Simulation summary

compound & system & functional & remark & energy of mixing from Zr2Sn2S5Se3 and Zr2Ti2S5Se3 as such sheets [meV/atom] \\
\hline
Zr2TiSnS5Se3 & sheet & DFT-HSE06 & doubtful: it includes the strain energy of another functional's geometry & 8.563 \\